| Compound | Space group | Case | Theory | Remark | E_vac − E_CBM [eV] |
|---|---|---|---|---|---|
| SnNaP (112̄0) | P6₃mc | 3.9 Å thick film | r²SCAN | - | 2.98 |
| V₂MgO₆ (010) | C2/m | 3.5 Å thick film | GGA-PBEsol | - | 4.94 |
| SbBr3 | C2/m | sheet, 1 layer | PBE+D3(BJ) | - | 4.20 |
| LaNaOSe (112̄0) | R3m | 4.0 Å thick film | r²SCAN | - | 1.92 |
| GeSb₂SeTe₃ | R3m | 2D slab, layer count 1 | rev-vdW-DF2 | doubtful: the k-points may have missed a band edge, or a crossing of bands | 4.14 |
| SnPtS2Se2 | C2/m | sheet, 1 layer | DFT-LDA | - | 4.94 |
| Mg₃P₂ (111) | Pn3̄m | 3.5 Å thick film | revPBE+D3 | - | 2.54 |
| MoSeTe | P6₃mc | 2D slab, layer count 1 | GGA-PBE | doubtful | 3.39 |